Q: What does r²SCAN give for Cl replacing Si in HfSi₂ (hafnium disilicide) (space group Cmcm) (Wyckoff 4c site of Si, shortest interatomic distance 2.58 Å (to Si))?
A: The relaxation volume V_rel calculated with a supercell of 216 lattice sites is 9.4 Å³, the shortest defect–Si distance is 2.77 Å and the QTAIM charge of the Cl defect atom is -0.75 e.

Q: What does r²SCAN give for a Ga atom (bonded to 5 O; 2.57 Å from the defect) at interstitial H (charge -1; as H on metal; nearest metals Zn at 1.9 Å, In at 1.9 Å, Ga at 2.6 Å, In at 2.8 Å and Zn at 2.8 Å) in amorphous phase of In-Ga-Zn-O with 1:3:2 cation stoichiometry (remark: such values missed their lab check; a learned potential made the glass; usually not the lowest form at this charge; includes a lasting rearrangement of the glass)?
A: The ⁷¹Ga quadrupole coupling constant (C_Q) is -13.9 MHz and the electric field gradient asymmetry parameter is 0.85.

Q: What does detailed balance with unit sticking on optB88-vdW//rev-vdW-DF2 give for SiH₂F₂* on Ir(211) (remark: the same calculation in rev-vdW-DF2 missed its lab check on binding energies; some starts fell apart, so it may be short-lived)?
A: The log10 of the thermal desorption rate constant k_des in s⁻¹ at 200 °C is 11.5, the log10 of the thermal desorption rate constant k_des in s⁻¹ at 300 °C is 12.0 and the log10 of the thermal desorption rate constant k_des in s⁻¹ at 400 °C is 12.3.

Q: What does LC-ωPBE-D3(BJ)/SMD//B3LYP-D4 give for the aqueous cleavage of the Ga-O bond of Ga(OH)2(H2O)-OSi(OH)3 (a cluster model of a silicate of Ga) by water (hydrolyzed in pure water, 3 more waters included explicitly) (remark: this method missed its lab check; rough, as its top isn't a saddle; the metal has fewer neighbors than in many solids, so may react far more easily than its film; the metal may hold too few waters; ωB97M-V's barriers on metals are below measured ones; forms with a further bridge, which can be much lower, were left out)?
A: The ΔG‡ at 25 °C (maximum rise in G from the reactants or any prior minimum) is 33.0 kJ/mol and the base-10 logarithm of the per-bond Eyring rate (s⁻¹) in neat water at 25 °C is 7.0.

Task: estimate the PBEsol ΔSCF on r2SCAN+rVV10 geometries result for a C atom (in a molecule with no bond to the surface; bonded to 3 H and S) of intact adsorbed MeSO3H on amorphous SiO₂ with 4.1 OH groups/nm² (at a coverage of 0.69/nm²) (remark: not checked against measurements; one small patch, and a learned potential made the glass; the surface is metastable, as it has a lower form).
Answer: C 1s binding energy shift with respect to C bound to 3 H and one S in gaseous methanesulfonic acid -1.28 eV

Task: estimate the PBEsol result for a Ti adatom on Ta(110) (adsorption only, no surface reaction) (remark: the same calculation in r2SCAN+rVV10 missed its lab check).
Answer: adatom binding energy Eb, free-atom reference (positive = bound) 5.33 eV

Q: What does optB88-vdW//r2SCAN+rVV10 give for the reaction Ru(dmbd)(CO)2* + H2 → RuH(CO)2(dmbd·H)* on a-Al₂O₃ (OH coverage 7.2 nm⁻²) after Ru(dmbd)(CO)₃(g) → Ru(dmbd)(CO)₂(ads) + CO(g) (1.11 nm² surface unit cell) (remark: not checked against measurements; a higher saddle may lie on the way; an unconfirmed saddle; one patch of a glass that a learned potential made; the slab has a lower form)?
A: The ETS − EIS, with the adsorbed state as initial state (IS) is 1.10 eV and the ETS relative to the separated reactants is 0.96 eV.

Q: What does r²SCAN give for interstitial F at the metastable form of the coincidence interface of Si-terminated NiSi2(111) with O-terminated α-quartz SiO2(0001) (most stable site, one solute atom per 0.88 nm², matched at 7:4 surface cells, rotated by 19.1°, SiO2 strained by 2.4% and 2.4%) (remark: an idealized interface, with no sites tried inside the SiO2; the partner has distorted; the clean interface may be only metastable)?
A: The closest F-Si separation at the solute atom is 1.62 Å, the Bader charge on the F solute atom is -0.90 e and the Voronoi cell volume of the F solute is 21.5 Å³.

Q: What does r²SCAN give for a free-standing 0.45 nm diameter [10-10] nanowire of NbSi2 (space group P6222) (9 atoms per repeat, as Nb3Si6) (remark: not checked against measurements; partly reconstructed from the ideal cut)?
A: The E − E_bulk per atom at 0 K is 1.684 eV atom⁻¹ and the excess energy per unit nominal surface area at 0 K is 2.07 J m-2.

Task: estimate the TASK on r2SCAN+rVV10 geometries result for a short-circuited Mo(110)/Hf₀.₅Zr₀.₅O₂(001)/Mo(110) capacitor with a polar Pca2_1 film (8 cation planes thick, ordered alloy, bcc Mo strained to fit the film, abrupt single-domain model, polarization counted from cubic fluorite, with 1/2 O removed and 1/2 F added for each outermost cation at its top interface, polarized away from the top interface) (remark: not checked against measurements).
Answer: top-contact Schottky barrier for electrons minus that of the stoichiometric contact -0.09 eV

Q: What does r²SCAN give for an In atom (with a share of the trapped electrons; neighbours O at 2.11, 2.12, 2.19 and 2.36 Å; nearest metal In at 3.07 Å; 1.75 Å from the defect) at an O vacancy (charge 0; the missing O was bonded to 3 In and 1 Ga; nearest metals In at 1.8 Å, In at 2.0 Å, In at 2.2 Å, Ga at 2.4 Å and Ga at 3.3 Å) in non-crystalline InGaZnO₄ (remark: not checked against measurements; a learned potential made the glass; with the core hole its sign may differ)?
A: The In 1s XPS binding energy shift (initial-state approximation) referenced to the mean of all In sites in the defect-free film is 0.29 eV and the ΔEB(In 1s, initial state) with respect to the same site in the defect-free cell is 0.44 eV.

Task: estimate the r2SCAN+rVV10 result for wurtzite Al₀.₆₇Sc₀.₃₃N carrying Zn on the cation sublattice at 4.17% site occupancy and O on the anion sublattice at 4.17% site occupancy (zero stress, one Al₃₀Sc₁₆Zn₂N₄₆O₂ special quasirandom structure (SQS), single-domain) (remark: not checked against measurements).
Answer: 33 component of the piezoelectric stress tensor e 2.89 C/m², 31 component of the piezoelectric stress tensor e -0.75 C/m², 15 component of the piezoelectric stress tensor e -0.24 C/m² and effective e31 of a clamped film -2.75 C/m²

Q: What does harmonic transition-state theory on r2SCAN+rVV10//rev-vdW-DF2 give for chlorine transfer from adsorbed SiH₂Cl to the Si-terminated TiSi(210) surface (b < c < a setting) to form adsorbed SiH₂ (remark: the same calculation in rev-vdW-DF2 missed its lab check on barriers)?
A: The log10 of the rate constant of the forward reaction in s⁻¹ at 200 °C is 12.0, the log10 of the rate constant of the forward reaction in s⁻¹ at 300 °C is 12.1, the log10 of the rate constant of the forward reaction in s⁻¹ at 400 °C is 12.2 and the log10 kb (s⁻¹ per site, unit coverages) at 300 °C is 10.4.

Q: What does harmonic transition-state theory on r2SCAN+rVV10//rev-vdW-DF2 give for the reaction MoN* → Mo* + N* on Mo/N-terminated β-Mo2N(001) (remark: the same calculation in rev-vdW-DF2 missed its lab check on barriers; the saddle has no imaginary mode on a rigid slab; the barrier may be too low, as DFT didn't follow the whole path)?
A: The log10 of the rate constant of the forward reaction in s⁻¹ at 200 °C is 1.8, the log10 of the rate constant of the forward reaction in s⁻¹ at 300 °C is 3.7, the log10 of the rate constant of the forward reaction in s⁻¹ at 400 °C is 5.0 and the log10 kb (s⁻¹ per site, unit coverages) at 300 °C is 6.5.

Task: estimate the TASK result for H interstitial near the m-ZrO₂(001)/a-SiO₂ interface (monoclinic ZrO₂ region, 4.7 Å from interface 1, coordination changing from 1 O at q = +1 to 3 Zr at q = -1) (remark: one site in one model; the H stays a proton, with its electrons on the stack's own atoms; the same calculation in HSE06 missed its lab check).
Answer: effective electron correlation energy, U_eff, of the defect in charge state 0 -2.26 eV

Q: What does harmonic transition-state theory on rev-vdW-DF2 give for the reaction Mo((CH3)3CN)(N(CH3)2)* → Mo((CH3)3CN)* + N(CH3)2* on Si-terminated Mo5Si3(110) (remark: this method missed its lab check on barriers; the barrier may be too low, as DFT didn't follow the whole path)?
A: The log10 kb (s⁻¹ per site, unit coverages) at 300 °C is 4.5.

Q: What does RPBE ΔSCF on r2SCAN+rVV10 geometries give for a surface Ni atom (bonded to 4 Si, and to C of the adsorbate; level with the adsorbate-free surface's top heavy atom) beside reacted EtCOOH (split into C3H5O (on Ni and Si) and OH (on Si)) on bare (010) surface of NiSi (space group Pnma, b < a and b < c) (at a coverage of 0.89/nm²) (remark: its lab check passed, but had no case like this; the thin slab distorts; the surface is metastable, as it has a lower form; its calibration, in a metal, may not carry over; other products may be lower)?
A: The Ni 2p3/2 binding energy (referenced to the Fermi level, calibrated to one measured line) is 852.95 eV.

Task: estimate the PBE0-D3(BJ) result for the gas-phase reaction ZnH(nPr) → ZnH + nPr.
Answer: Zn-C internuclear distance to the outgoing ligand in the undissociated reactant 1.942 Å, total Mayer-Wiberg bond order to the leaving ligand 0.51, compliance-based force constant of the bond that breaks 217 N/m, q_Bader(LG), reactant (LG = leaving group) -0.39 e and vertical electronic dissociation energy (unrelaxed fragments) 325 kJ/mol

Q: What does r2SCAN+rVV10 give for the reaction MoCl5 → MoCl4* + Cl* at a full inhibitor layer of 3-hexyne (bound by hexyne → C6H9* + ½ H2; 3.4 per nm²) on clean (110) surface of tungsten (1.48 nm² surface unit cell) (remark: not checked against measurements; the inhibitors move aside, over an unknown barrier)?
A: The reaction energy from the separated reactants to the adsorbed products is -0.31 eV.

Q: What does rev-vdW-DF2//r2SCAN+rVV10 give for the reaction 1/2 Cl2(g) → Cl(surface) on initially bare Ni(111), after adsorbing 4.8 Cl per nm² (0.62 nm² cell) (remark: r2SCAN+rVV10 missed its lab check; its electronic state is in doubt)?
A: The average reaction energy from zero to this coverage is -2.19 eV and the incremental reaction energy, averaged from 1.6 per nm² up to this coverage is -2.19 eV.

Task: estimate the r2SCAN+rVV10 result for the reaction O-H* + Hf(NMe2)4 → O-Hf(NMe2)3* + HNMe2 (Hf(NMe2)4 = tetrakis(dimethylamido)hafnium) at a full inhibitor layer of butanethiol (bound by BuSH + OH* → C4H9S* + H2O; 3.0 per nm²) on hydroxylated m-ZrO₂(1̄11) with 4.5 bridging OH/nm² (1.33 nm² surface unit cell).
Answer: H–N distance between the reacting atoms in the transition state 1.53 Å, Hf–O distance between the reacting atoms in the transition state 2.45 Å, O–H distance between the reacting atoms in the transition state 1.07 Å and Hf–N distance between the reacting atoms in the transition state 2.23 Å

Task: estimate the LAK with a full core hole on r2SCAN geometries result for an O atom (neighbours Ga at 1.87 Å (which has 3 O), Ga at 1.87 Å (4 O), Ga at 1.94 Å (5 O); 2.42 Å from the defect) at an O vacancy (charge 0; the missing O was bonded to 3 Ga; nearest metals Ga at 1.3 Å, Ga at 1.7 Å, Ga at 3.0 Å, Ga at 3.2 Å and Ga at 3.3 Å) in non-crystalline Ga₂O₃ (broadening of 1 eV, energy axis shifted so the ZnO peak matches experiment) (remark: not checked against measurements; a learned potential made the glass; includes a lasting rearrangement of the glass).
Answer: maximum cross-section σ_max of the 1st of 4 O K-edge absorption peaks 1.04 Mb, σ_peak (O K-edge, 2nd of 4 peaks) 0.80 Mb, maximum cross-section of the 3rd of 4 peaks in the O K-edge absorption spectrum 0.76 Mb and cross section at the 4th of 4 maxima in the O K-edge XANES 0.48 Mb

Task: estimate the rev-vdW-DF2//r2SCAN+rVV10 result for initially bare bixbyite In2O3(111), after replacing 1.7 O per nm² by S (surface unit cell of 1.78 nm²).
Answer: vacuum-level shift ΔE_vac from the unmodified surface, with the slab-interior potential as reference 0.23 eV

Q: What does HSE06 ΔSCF on r2SCAN+rVV10 geometries give for an N atom (in N2, which has no bond to the surface; bonded to N; one of 2 alike) of reacted N2O (split into N2 (with no bond to the surface) and O (on Si)) on Si₀.₅Ge₀.₅(100)-(2×1) with the dangling bond of every dimer atom saturated by one H (at a coverage of 0.82/nm²) (remark: not checked against measurements; one random arrangement of the alloy; other products may be lower; less sure, as electrons probably drifted into a level that the hole pulls down; a charge-transfer final state, so the main line may lie higher)?
A: The N 1s XPS chemical shift referenced to the N-bonded N atom of gas-phase N₂O is -2.45 eV.

Q: What does a collision-limit estimate on PBE0-D3(BJ) give for the gas-phase reaction GaCl2(NiPr2) → GaCl2 + NiPr2 (remark: not checked against measurements)?
A: The upper bound on log10(k∞/s⁻¹) at 200 °C is -12.0, the upper bound on log10(k∞/s⁻¹) at 300 °C is -6.4 and the upper bound on log10(k∞/s⁻¹) at 400 °C is -2.4.

Task: estimate the r²SCAN result for an In atom (bonded to 6 O; 2.55 Å from the defect) at an O vacancy (charge +2; the missing O was bonded to 2 In and 1 Ga; nearest metals In at 2.4 Å, In at 2.5 Å, Ga at 3.0 Å, In at 3.2 Å and Ga at 3.4 Å) in amorphous In-Ga oxide (In:Ga = 3:1) (remark: not checked against measurements; a learned potential made the glass; without the cell's charged background, about 0.2 eV higher per unit of positive charge; with the core hole its sign may differ).
Answer: In 1s XPS binding energy shift (initial-state approximation) referenced to the mean of all In sites in the defect-free film 0.49 eV and ΔEB(In 1s, initial state) with respect to the same site in the defect-free cell 0.41 eV

Task: estimate the optB86b-vdW result for an antiparallel PtSe₂ bilayer undergoing an interlayer translation from the AbC AcB to the AbC BaC registry (out-of-plane pressure of 2 GPa, stacking labeled bottom to top, anions in uppercase) (remark: not checked against measurements; sensitive to the choice of valence shells).
Answer: energy barrier to lateral sliding of the layers 50.29 meV per unit cell, energy barrier per unit area for interlayer sliding 4.220 meV/Å^2 and theoretical shear strength for interlayer slip 988 MPa

Task: estimate the HSE06 result for vanadium in an interstitial position in diamond cubic silicon (space group Fd3̄m).
Answer: distance between V and its nearest neighbor Si in the +2 charge state 2.47 Å, distance between V and its nearest neighbor Si in the +1 charge state 2.47 Å and distance between V and its nearest neighbor Si in the 0 charge state 2.36 Å

Task: estimate the r2SCAN with semicore states result for an O atom (bonded to 2 In, 1 Ga and 1 Zn at 1.83 to 2.22 Å) in amorphous In-Ga-Zn oxide (In:Ga:Zn = 10:1:1) (defect-free, quenched sample 2) (remark: such values missed their lab check; a learned potential made the glass; the sign means little, as η is near 1).
Answer: ¹⁷O QCC (C_Q) -2.05 MHz

Q: What does PBE0-D3(BJ) on r2SCAN+rVV10 geometries give for the reaction Si-C + H2 → Si-H + H-C of one molecule with one Si-C bond in organosilicate glass (SiCOH) with CH2 as a quarter of its bridges (modelled as Si32C16O48H32) (at one 1.86 Å bond picked as typical, with the attacked Si bonded to 2 O and 2 C, and the leaving C to 2 H and 2 Si at angles of 107°, 110° and 115° to the bond) (remark: the glass is a bond-switching model)?
A: The calculated Eg(Γ) before the molecule arrives is 7.13 eV, the calculated Eg (supercell, Γ, pre-reaction complex) is 7.20 eV, the calculated Γ-point band gap of the cell at the transition state is 6.14 eV and the calculated Eg(Γ) of the product cell is 7.18 eV.

Q: What does ωB97M-V//ωB97X-D3(BJ) give for the gas-phase dissociation Ti(C5Me5) → Ti + C5Me5 (remark: not checked against measurements; a ground state's spin is unsure)?
A: The bond dissociation energy (BDE) at 0 K is 3.14 eV.

Q: What does r2SCAN+rVV10 give for wurtzite GaN containing 25 at.% gadolinium relative to total cations (stress-free, single Ga₃₆Gd₁₂N₄₈ special quasirandom structure, collective polarization reversal through the hexagonal-BN-like intermediate)?
A: The spontaneous polarization Ps (half the switched charge along c) is 113.8 μC cm⁻², the average anion displacement relative to the cations is 1.221 Å and the effective charge of an anion over its travel is -2.99 e.